Computed values

Task: estimate the r²SCAN result for a neutral Pd-on-Zr antisite in Pd3 Zr1 (space group Pm-3m, no. 221) (calculated in a cell of 32 atoms) (remark: doubtful: the average over energy may be far from the value at the Fermi level itself, and can even change the other way).
Answer: DOS within ~0.4 eV of E$_F$ 0.268 states/eV per atom

Q: What does EAM (force field) give for Mg1 Pd4 Pt1 (space group Cmmm, no. 65)?
A: The V/N is 15.5 Å³/atom.

Q: What does SevenNet-0 (machine-learned potential) give for BiSbOS2 (space group Cm)?
A: The highest Gamma-point phonon wavenumber of the calculated cell is 576.1 cm-1 and the formation energy referenced to the C2/m phases of Bi$_2$OS$_2$ and Sb$_2$OS$_2$ is -2.875 meV atom⁻¹.

Task: estimate the rev-vdW-DF2 result for a (100) thin film of Hf1 Mg1 Sc1 (about 8 Å thick, with indium in place of the outermost magnesium).
Answer: DOS within ~0.2 eV of E$_F$ 1.215 states/eV per atom

Task: estimate the SG4 result for the (110) surface of Bi2Si2O7 (space group C2/m) (11.1 Å film).
Answer: EA 3.22 eV

Q: What does HSE06 give for Mo20 Nb11 Zr1 (space group I4/mmm, no. 139)?
A: The DOS within ~0.4 eV of E$_F$ is 0.506 states/eV per atom.

Task: estimate the HSE06 result for As1 Cr6 N2 P1 (space group I-42m, no. 121).
Answer: DOS within ~0.4 eV of E$_F$ 0.340 states/eV per atom, spin polarization near E$_F$ 59.87 % and largest on-site spin moment 3.080 μB

Task: estimate the SevenNet-0 (machine-learned potential) result for a neutral In monovacancy (11-fold site) in Co1 Hf1 In5 (space group P4/mmm, no. 123) (28-atom supercell, referenced to the pure elements).
Answer: defect formation energy 0.40 eV

Q: What does HSEsol give for a Zn-on-In substitution in Al1 C1 In1 Sc2 (space group P4/mmm, no. 123) (doped with 12.5% zinc)?
A: The DOS within ~0.4 eV of E$_F$ is 0.198 states/eV per atom.

Task: estimate the HSE06+D3 result for a sheet of HfSn2S2Se4 (space group C2/m) (2 layers).
Answer: calculated band gap E$_g$ 1.06 eV

Q: What does vdW-DF3-opt2 give for Cd1 Pb2 Se1 Te2 (space group C2/m, no. 12) (remark: doubtful: it includes the strain energy of another functional's geometry)?
A: The formation enthalpy is -0.39 eV atom⁻¹.

Q: What does PBEsol give for the (110) face of Fe1 Hf4 Si1 (space group P4/mcc, no. 124) (9.0 Å thick film)?
A: The surface energy is 2.06 J m⁻².

Q: What does HSE06 give for the (010) face of Ca6 Ga1 Zn5 (space group Cmmm, no. 65) (22.9 Å thick film)?
A: The DOS within ~0.2 eV of E$_F$ is 0.543 states/eV per atom.

Q: What does LDA give for Cr1 Ga3 Rh4 (space group R-3m, no. 166)?
A: The DOS within ~0.4 eV of E$_F$ is 0.588 states/eV per atom, the spin polarization near E$_F$ is 59.47 % and the largest on-site spin moment is 2.945 μB.

Q: What does r2SCAN+D3(BJ) give for Nb1 S7 Se3 Sn3 Ta1 (space group Cm, no. 8)?
A: The average bond length from Nb to its 6 closest atoms is 2.535 angstrom and the average bond length from Ta to its 6 closest atoms is 2.500 angstrom.

Task: estimate the r²SCAN result for Cu1 Ge2 Mn1 Sr1 (space group I-4m2, no. 119).
Answer: DOS within ~0.2 eV of E$_F$ 0.299 states/eV per atom, spin polarization near E$_F$ 9.95 % and largest on-site spin moment 3.735 μB

Q: What does r²SCAN give for Zr2Pt2Ga (space group C2/c)?
A: The formation enthalpy is -1.03 eV atom⁻¹.

Task: estimate the HSE06 result for the (110) face of Mg1 Pd1 Pt1 Zr1 (space group F-43m, no. 216) (11.4 Å thick film).
Answer: electron work function 3.94 eV

Task: estimate the PBEsol result for Pb5 S1 Se2 Te2 (space group Imm2, no. 44).
Answer: formation enthalpy -0.45 eV atom⁻¹

Task: estimate the PBEsol result for a Hg-on-In substitution (site 1 of 4) in Al3 As1 In4 P6 (space group R3m, no. 160) (substitution level 1/12).
Answer: energy of substitution 1.27 eV

Task: estimate the r²SCAN result for C3 S2 Ti6 (space group C2/m, no. 12).
Answer: theoretical density 4.431 g/cm³, mean nearest-neighbour (NN) spacing 2.164 angstrom, length of lattice vector a 5.485 angstrom, unit cell dimension b 9.495 angstrom, unit-cell edge length c 5.870 angstrom and cell angle beta (conventional cell) 108.3 °

Task: estimate the rev-vdW-DF2 result for Se6 Sn1 Te2 Zr3 (space group P1, no. 1).
Answer: formation enthalpy -0.96 eV atom⁻¹

Q: What does HSE06 give for the (001) face of Ir2 Si1 Zr1 (space group Cmcm, no. 63) (13.8 Å thick film)?
A: The calculated band gap E$_g$ is 0.00 eV.

Task: estimate the HSE06 result for Mg1 Ru2 Sn2 (space group P4/mbm, no. 127).
Answer: calculated band gap E$_g$ 0.00 eV